triclinic BaPtBi3 (P1), La substituting for Ba, 1/6 substitution; r2SCAN meta-GGA; density of states within about 0.4 eV of the Fermi energy: 0.468 states/eV per atom
cubic LaSc2O4 (Fd-3m), neutral vacant Sc site, simulation box of 56 atoms; DFT (PBEsol); density of states within about 0.4 eV of the Fermi energy: 0.312 states/eV per atom
orthorhombic MnFe4B2P (Fmmm), Ni substituting for Mn, 1/4 substitution; HISS; density of states within about 0.4 eV of the Fermi energy: 0.233 states/eV per atom; spin polarisation of the electronic states near the Fermi level: -22.47 %; total spin moment per cell: 47.21 Bohr magnetons; maximum local spin moment: 3.281 Bohr magnetons
rhombohedral ordered GaP0.25Sb0.75 (R3m), Mg substituting for Ga (site 1 of 4), 1/16 substitution; SG4; density of states within about 0.4 eV of the Fermi energy: 0.137 states/eV per atom
CaHf2Ir2 (I4/mmm), Zr substituting for Hf, 1 in 10; r2SCAN meta-GGA; density of states within about 0.4 eV of the Fermi energy: 0.585 states/eV per atom
monoclinic Ba3In2Ge4 (C2/m), Sb substituting for Ge (next to 3 In), 1/12 substitution; DFT (PBEsol); density of states within about 0.4 eV of the Fermi energy: 0.298 states/eV per atom
hexagonal ordered ZrPtGa0.5Al0.5 (P-6m2); r2SCAN meta-GGA; density of states within about 0.4 eV of the Fermi energy: 0.632 states/eV per atom
ε-FeSi-type NiSi; HISS; density of states within about 0.4 eV of the Fermi energy: 0.224 states/eV per atom